First-principles data

| Compound | Space group | System | Functional | Remark | Result |
|---|---|---|---|---|---|
| Rh3Pt4 | Fmmm | - | PBEsol | - | density of states within about 0.4 eV of the Fermi level 1.535 states/eV per atom |
| Ga5P3As2 | Imm2 | - | MACE-MPA-0 (machine-learned potential) | - | elastic Debye temperature 359.7 K |
| ZnIn4Ga5 | P1 | Ge_Ga defect (site 2 of 5), 1 of 15 replaced | BEEF-vdW | doubtful: it includes the strain energy of another functional's geometry | substitution energy 0.21 eV |
| Pt2ZnGe | P2_1/m | - | LDA | - | computed band gap 0.00 eV |